Computed values

crystal & case & functional & remark & result \\
\hline
substitutional Si on the C site near the Al$_2$O$_3$/4H-SiC(0001) interface & 0.5 Å into the 4H-SiC from interface 2, the C face, (000-1), of 4H-SiC against Al2O3, at a site bonded to 1 O + 3 Si & HSE06 hybrid DFT & one site in one model; not converged with the cell's size; this method missed its lab check & effective correlation energy U (charge +1) 0.36 eV \\
N_O near the SiO$_2$/GaN polar-face interfaces & 2.6 Å into the amorphous SiO2 from interface 2, the N face, (000-1), of GaN against SiO2, at a site bonded to 2 Si & HSE06 hybrid DFT & one site in one model; this method missed its lab check & effective correlation energy U (charge 0) 0.87 eV \\
Ga vacancy near the pseudomorphic Al$_{0.5}$Ga$_{0.5}$N/GaN(0001) interface & 1.6 Å into the GaN from interface 2, the N face, (000-1), of GaN against Al0.5Ga0.5N, at a site bonded to 4 N & HISS & one site in one model; a broken-symmetry spin state; the same calculation in HSE06 missed its lab check & effective correlation energy U (charge 0) 0.49 eV \\
arsenic vacancy (V_As) close to the interface of gallium-terminated GaAs(001) with Al$_2$O$_3$ & 1.7 Å into the GaAs from interface 1, the upper cation-terminated (001) face of GaAs against Al2O3, at a site bonded to 4 Ga & TASK & one site in one model; the defect moves or rebonds away from this site; includes a wider rearrangement of the stack; a lower state of another sort isn't counted; not converged with the cell's size; the same calculation in HSE06 missed its lab check & effective correlation energy U (charge +1) 1.22 eV; effective correlation energy U (charge 0) -0.26 eV \\
N on O's site near the interface of SiO2 on Si(001) & 1.3 Å into the amorphous SiO2 from interface 2, at a site bonded to 2 Si & TASK & one site in one model; includes a wider rearrangement of the stack; the same calculation in HSE06 missed its lab check & effective correlation energy U (charge 0) 0.05 eV \\
V_Ga near the HfO$_2$/(110)-oriented GaAs interface & 7.1 Å into the GaAs from interface 2, the lower (110) face of GaAs against HfO2, at a site bonded to 4 As & HSE06 hybrid DFT & one site in one model; this method missed its lab check & effective correlation energy U (charge -2) 0.32 eV \\
H_i near the o-HfO$_2$(100)/a-SiO$_2$ interface & 4.0 Å into the orthorhombic HfO2 from interface 2, bonded to 1 O at charge +1, bonded to 3 Hf at charge -2 & HISS & one site in one model; the H stays a proton, with its electrons on the stack's own atoms; the same calculation in HSE06 missed its lab check & effective correlation energy U (charge 0) -3.03 eV \\
a Ge vacancy near the interface of pseudomorphic Ge on Si(001) & 3.6 Å into the Ge from interface 1, at a site bonded to 4 Ge & r2SCAN meta-GGA & one site in one model; the same calculation in HSE06 missed its lab check & effective correlation energy U (charge -1) 0.20 eV \\
a Si vacancy near the interface of Al2O3 on Si(001) & 3.0 Å into the Si from interface 2, the lower (001) face of Si against Al2O3, at a site bonded to 4 Si & HSE06 hybrid DFT & one site in one model; includes a wider rearrangement of the stack; not converged with the cell's size; this method missed its lab check & effective correlation energy U (charge -2) 0.53 eV \\
germanium monovacancy near the interface of HfO$_2$ with the (001) face of germanium & 7.5 Å into the Ge from interface 1, the upper (001) face of Ge against HfO2, at a site bonded to 4 Ge & HISS & one site in one model; includes a wider rearrangement of the stack; a nearby site is lower; a lower state of another sort isn't counted; not converged with the cell's size; the same calculation in HSE06 missed its lab check & effective correlation energy U (charge 0) 0.46 eV \\
O vacancy near the interface of amorphous HfO$_2$ on single-layer MoS$_2$ & 3.0 Å into the amorphous HfO2 from interface 2, at a site bonded to 4 Hf & HISS & one site in one model; a nearby site is lower; a lower state of another sort isn't counted; a lower structure may be missing; the same calculation in HSE06 missed its lab check & effective correlation energy U (charge +1) 0.18 eV \\
interstitial Ge near the interface of HfO2/SiO2 on Si0.75Ge0.25(001) strained to Si & 2.3 Å into the amorphous SiO2 from interface 4, the lower (001) face of Si0.75Ge0.25 against SiO2, bonded to 3 O at charge +2, bonded to 1 H + 1 O + 1 Si at charge 0 & HSE06 hybrid DFT & one site in one model; the defect moves or rebonds away from this site; this method missed its lab check & effective correlation energy U (charge +1) -0.69 eV \\
Al vacancy in the interfacial region of pseudomorphic Al$_{0.25}$Ga$_{0.75}$N on GaN(0001) & 6.1 Å into the Al0.25Ga0.75N from interface 2, the N face, (000-1), of GaN against Al0.25Ga0.75N, at a site bonded to 4 N & r2SCAN meta-GGA & one site in one model; not converged with the cell's size; the same calculation in HSE06 missed its lab check & effective correlation energy U (charge -2) 0.30 eV \\
interstitial O near the interface of amorphous La2O3 on amorphous SiO2 & 5.3 Å into the amorphous La2O3 from interface 1, bonded to 3 La + 1 O at charge +2, bonded to 4 La at charge -2 & HSE06 hybrid DFT & one site in one model; this method missed its lab check & effective correlation energy U (charge +1) -1.18 eV \\
interstitial Zn near the interface of amorphous SiO2 on amorphous InGaZnO4 (model 2) & 0.7 Å into the amorphous SiO2 from interface 1, bonded to 4 O at charge +2, bonded to 4 O at charge 0 & HSE06 hybrid DFT & one site in one model; includes a wider rearrangement of the stack; not converged with the cell's size; this method missed its lab check & effective correlation energy U (charge +1) -0.78 eV \\
interstitial O near the interface of amorphous Al2O3 on amorphous SiO2 & 5.5 Å into the amorphous Al2O3 from interface 2, bonded to 1 O at charge +2, bonded to 2 Al at charge -2 & r2SCAN meta-GGA & one site in one model; includes a wider rearrangement of the stack; the defect moves or rebonds away from this site; not converged with the cell's size; its depth differs with its charge; the same calculation in HSE06 missed its lab check & effective correlation energy U (charge 0) 1.19 eV; effective correlation energy U (charge -1) -0.82 eV \\
interstitial H near the interface of Hf0.5Zr0.5O2/SiO2 on Si(001) & 0.6 Å into the amorphous SiO2 from interface 2, the first interface of SiO2 with Hf0.5Zr0.5O2, bonded to 1 O at charge +1, bonded to 1 Hf at charge -1 & TASK & one site in one model; the H stays a proton, with its electrons on the stack's own atoms; its depth differs with its charge; the same calculation in HSE06 missed its lab check & effective correlation energy U (charge 0) -2.31 eV \\
missing O atom near the interface of a GeO$_2$ film on Ge(110) & 0.3 Å into the amorphous GeO2 from interface 1, at a site bonded to 2 Ge & HSE06 hybrid DFT & one site in one model; the carrier is trapped on other atoms nearby; a charge may be bound only by the small cell; this method missed its lab check & effective correlation energy U (charge -1) -2.92 eV \\
In vacancy in the interfacial region of pseudomorphic In$_{0.5}$Ga$_{0.5}$As on InP(001) & 0.8 Å into the InP from interface 1, at a site bonded to 2 As + 2 P & TASK & one site in one model; a broken-symmetry spin state; the same calculation in HSE06 missed its lab check & effective correlation energy U (charge -2) 0.44 eV \\
As vacancy in the interfacial region of pseudomorphic Al$_{0.25}$Ga$_{0.75}$As on GaAs(001) & 7.8 Å into the Al0.25Ga0.75As from interface 2, at a site bonded to 1 Al + 3 Ga & r2SCAN meta-GGA & one site in one model; the same calculation in HSE06 missed its lab check & effective correlation energy U (charge +2) -0.23 eV; effective correlation energy U (charge +1) 0.87 eV; effective correlation energy U (charge 0) 0.00 eV \\
N_O near the Al$_2$O$_3$/Al$_{0.25}$Ga$_{0.75}$N(0001) interface & 0.7 Å into the amorphous Al2O3 from interface 1, the Ga face, (0001), of Al0.25Ga0.75N against Al2O3, at a site bonded to 2 Al + 1 Ga & r2SCAN meta-GGA & one site in one model; the same calculation in HSE06 missed its lab check & effective correlation energy U (charge +1) 0.57 eV; effective correlation energy U (charge 0) 1.29 eV \\
As on In's site near the interface of HfO2 on In-terminated InAs(001) & 0.9 Å into the InAs from interface 2, the lower cation-terminated (001) face of InAs against HfO2, at a site bonded to 2 As + 2 O & HISS & one site in one model; the same calculation in HSE06 missed its lab check & effective correlation energy U (charge +1) -0.20 eV \\
interstitial H near the interface of Al2SiO5 on GaN(0001) & 3.3 Å into the amorphous Al2SiO5 from interface 2, the N face, (000-1), of GaN against Al2SiO5, bonded to 1 O at charge +1, bonded to 2 Al at charge -1 & HSE06 hybrid DFT & one site in one model; includes a wider rearrangement of the stack; not converged with the cell's size; this method missed its lab check & effective correlation energy U (charge 0) -4.27 eV \\
Ge vacancy near the SiO$_2$/Si$_{0.5}$Ge$_{0.5}$(001) interface (Si$_{0.5}$Ge$_{0.5}$ strained to Si) & 3.7 Å into the Si0.5Ge0.5 from interface 1, at a site bonded to 1 Ge + 3 Si & HSE06 hybrid DFT & one site in one model; this method missed its lab check & effective correlation energy U (charge -1) 0.15 eV \\
interstitial O near the Al$_2$O$_3$/GaN(0001) interface & 0.1 Å into the amorphous Al2O3 from interface 2, the N face, (000-1), of GaN against Al2O3, bonded to 3 Al at charge 0, bonded to 3 Al at charge -2 & TASK & one site in one model; includes a wider rearrangement of the stack; the defect moves or rebonds away from this site; not converged with the cell's size; its depth differs with its charge; the same calculation in HSE06 missed its lab check & effective correlation energy U (charge -1) -0.41 eV \\
interstitial C near the interface of SiO2 on 4H-SiC(1-100) & 0.9 Å into the 4H-SiC from interface 1, bonded to 3 C at charge +2, bonded to 3 C + 1 Si at charge -2 & HSE06 hybrid DFT & one site in one model; includes a wider rearrangement of the stack; the defect moves or rebonds away from this site; this method missed its lab check & effective correlation energy U (charge +1) 1.04 eV; effective correlation energy U (charge 0) 1.35 eV; effective correlation energy U (charge -1) 0.49 eV \\
an Al vacancy near the interface of SiO2 on the polar faces of Al0.25Ga0.75N & 1.4 Å into the Al0.25Ga0.75N from interface 2, the N face, (000-1), of Al0.25Ga0.75N against SiO2, at a site bonded to 4 N & HSE06 hybrid DFT & one site in one model; the defect moves or rebonds away from this site; includes a wider rearrangement of the stack; not converged with the cell's size; this method missed its lab check & effective correlation energy U (charge +3) 1.44 eV; effective correlation energy U (charge +2) 0.10 eV; effective correlation energy U (charge +1) 0.62 eV \\
As vacancy in the interfacial region of pseudomorphic In$_{0.5}$Ga$_{0.5}$P on GaAs(001) & 4.9 Å into the GaAs from interface 1, at a site bonded to 4 Ga & HISS & one site in one model; the same calculation in HSE06 missed its lab check & effective correlation energy U (charge +2) -0.20 eV; effective correlation energy U (charge +1) 0.95 eV; effective correlation energy U (charge 0) -0.04 eV \\
(O$_2$)_i in a-GaZnO (Ga:Zn = 2:1) & mean over sites beside voids & HSE06 hybrid DFT & a learned potential made the glass; not checked against measurements, and a related check on crystals missed & effective correlation energy U 0.15 eV \\
N vacancy near the interface of SiO2 on Si3N4 (model 2) & 4.9 Å into the amorphous Si3N4 from interface 2, at a site bonded to 3 Si & HISS & one site in one model; the carrier is trapped on other atoms nearby; its rebonding leaves an atom further out short of a bond; not converged with the cell's size; the same calculation in HSE06 missed its lab check & effective correlation energy U (charge +1) 1.96 eV \\
interstitial O near the interface of HfO2/SiO2 on Si(001) & 0.9 Å into the amorphous HfO2 from interface 2, the first interface of SiO2 with HfO2, bonded to 1 Hf + 1 O + 1 Si at charge 0, bonded to 1 Hf + 2 Si at charge -2 & HISS & one site in one model; includes a wider rearrangement of the stack; the defect moves or rebonds away from this site; not converged with the cell's size; its depth differs with its charge; the same calculation in HSE06 missed its lab check & effective correlation energy U (charge -1) -1.15 eV \\
O interstitial near the amorphous HfO$_2$/amorphous InGa$_3$Zn$_2$O$_8$ interface & 2.5 Å into the amorphous HfO2 from interface 1, bonded to 2 Hf + 1 O at charge +2, bonded to 3 Hf + 1 Zn at charge -2 & HSE06 hybrid DFT & one site in one model; the defect moves or rebonds away from this site; its depth differs with its charge; this method missed its lab check & effective correlation energy U (charge +1) -0.37 eV \\